Computed values

At the rev-vdW-DF2 level, SiF₂CH₃* → CH₃* + SiF₂* on the Si-terminated C49-TiSi₂(021) surface (a < c < b) (remark: this method missed its lab check) shows a transition-state energy relative to the adsorbed reactant of 1.19 eV.

According to PBEsol on r2SCAN geometries, shear displacement by [010] across the (001) plane in dinickel silicide [Pnma] (interplanar spacing at the slip plane 0.61 Å, lattice parameters b < a < c) (remark: not checked against measurements) has an unstable SFE with both in-plane and out-of-plane relaxation of 1775 mJ/m².